DFT results

Within r2SCAN on r2SCAN+rVV10 geometries, a surface Zn atom (bonded to 3 O, and to Cl of the adsorbate; 3.3 Å below the adsorbate-free surface's top heavy atom) beside reacted GaCl3 (split into Cl2Ga (on O) and Cl (on Zn)) on InGaZnO<sub>4</sub> (amorphous, 6.9 surface OH per nm²) (coverage 0.86 per nm²) (remark: one small patch, and a learned potential made the glass; the surface is metastable, as it has a lower form; other products may be lower) is found to have an atoms-in-molecules (AIM) charge on Zn in the ground state of 1.26 e and a q<sub>Bader</sub>(Zn) with the core hole (hole charge included) of 1.84 e.